Calculated properties

formula  system  method  remark  result
bare α-Al2O3(0001)  surface Al atom (bonded to 3 O, and to Cl of the adsorbate; 0.4 Å above the adsorbate-free surface's top heavy atom; one of 2 alike) beside the adsorbed product of the step HfCl4 → HfCl3* + Cl*, coverage 0.73 per nm²  r2SCAN ΔSCF on r2SCAN+rVV10 geometries  its lab check passed, but had no case like this; its calibration, in a metal, may not carry over; the product may have lower forms  Al 2p3/2 core-level binding energy (CLBE, from the surface's pre-adsorption vacuum level, aligned to one measured peak) 78.72 eV
otherwise bare GaAs(110)  reaction CH3* → CH3(g) (desorption of a radical) at a surface Ga atom, adjacent to a bare arsenic site, in-plane cell area 1.35 nm²  HSE06-D3(BJ)//r2SCAN+rVV10  not checked against measurements  energy of desorption 1.43 eV
e + SiHClI2 → Cl + SiHI2+ + 2e (dissociative ionization, gas phase)  -  ωB97M-V//ωB97X-D3(BJ)  not checked against measurements  Eth (thermochemical, 0 K) 11.87 eV
amorphous oxide of In and Zn in the atomic ratio 1:5  O atom (neighbours Zn at 2.01 Å (which has 4 O), Zn at 2.02 Å (4 O), In at 2.06 Å (4 O), Zn at 2.07 Å (4 O); 2.97 Å from the defect) at an O vacancy (charge +1; the missing O was bonded to 2 In and 2 Zn; nearest metals Zn at 2.0 Å, In at 2.3 Å, Zn at 2.5 Å, In at 2.9 Å and Zn at 3.3 Å)  LAK on r2SCAN geometries  not checked against measurements; a learned potential made the glass; it may ionize in a larger cell; this form is never the stable one in HSE06  isotropic component of the ¹⁷O hyperfine tensor -85.0 MHz; smallest-magnitude principal value of the ¹⁷O hyperfine tensor -73.0 MHz; ¹⁷O hyperfine coupling Ayy (intermediate-magnitude principal value) -73.0 MHz; ¹⁷O hyperfine tensor eigenvalue of greatest magnitude -107 MHz
TiCp adsorbed on Al-terminated γ-TiAl(110)  -  rev-vdW-DF2  -  q_ads (Bader) 0.47 e; adsorption-induced work function change at a coverage of one adsorbate per 1.37 nm² -0.17 eV; highest harmonic wavenumber of the adsorbate 3152 cm⁻¹
wurtzite AlN with 16.7% Gd on the cation sublattice  film orientation (0001), biaxial strain -2%, one Al40Gd8N48 SQS, switching path: uniform, via layered hexagonal  DFT (PBEsol)  -  Ps along c (ΔP/2) 130.7 μC/cm²
polar o-Hf0.5Zr0.5O2 with 6.25% of the cations replaced by La and 1.56% of the O sites left vacant as compensation  lattice-matched to the polar phase's (001) plane under +2% biaxial strain, own minimum-energy orientation, cation disorder from a single Hf15Zr15La2O63 SQS  HSE06 on r2SCAN+rVV10 geometries  not checked against measurements  energy relative to the polar orthorhombic Pca2_1 film -13.2 meV per formula unit
W(110) with a terrace Cl density of 3.5 per nm²  etch step *WO + *Cl → WOCl(g) (the W is an adatom, and takes Cl from the terrace), cell area 1.13 nm²  r2SCAN+rVV10  not checked against measurements; the open-shell product is less sure  overall barrier including desorption (largest rise from any state to a later one) 6.66 eV
extra Al atom in amorphous SiOₓ with x = 1.5  q = +1, cell-to-cell mean  DD-PBE0 on r2SCAN geometries  not checked against measurements; the glass is a bond-switching model  migration energy barrier to a distance of 10 Å, referenced to the lowest site 2.18 eV
SiH2Cl2 on Co(0001)-(1×1)-H with H in fcc hollow sites  associative (non-dissociative) adsorption at 1.19 nm⁻²  r2SCAN+rVV10  -  E_def(surface) 0.00 eV; adsorbate strain energy (distortion/interaction analysis) 0.00 eV; interaction energy of the deformed adsorbate and surface -0.36 eV; nonlocal vdW term of the adsorption energy -0.27 eV; adsorption ΔZPE 0.01 eV; highest harmonic vibrational frequency of the adsorbate 2276 cm⁻¹
wet-etch step in which aqueous F⁻ breaks the Si-O bond of the SiO2 cluster model Si(OH)3-OSi(OH)3  no further explicit waters, etchant at 1 mol/L, associative path  r2SCAN-D4/SMD//B3LYP-D4  this method missed its lab check; with so few waters the separated reactants lie too high, so the etchant seems too reactive  Gibbs free energy of association of the separated reactants into the reactant complex at 25 °C -78.2 kJ/mol; G_rel of the 1st TS (forming Si–F bond, 25 °C, zero at separated reactants) -50.0 kJ/mol; free energy of the adduct intermediate relative to the isolated reactants at 25 °C -70.4 kJ/mol; Gibbs energy of the Si–O cleavage transition state (TS2) at 25 °C measured from the reactants at infinite separation -33.7 kJ/mol; Gibbs energy ΔG of the post-reactive complex relative to the reactants at infinite separation (25 °C) -51.1 kJ/mol
isolated AlN(110) slab of 6 cation planes built from the B1 (Fm-3m) phase  clean surface  r2SCAN+rVV10  not checked against measurements  effective coordination number (ECoN) of cation layer 1, counted from the surface (average of the two surfaces) 3.9; effective coordination number (ECoN) of cation layer 2, counted from the surface (average of the two surfaces) 5.7; effective coordination number (ECoN) of cation layer 3, counted from the surface (average of the two surfaces) 5.9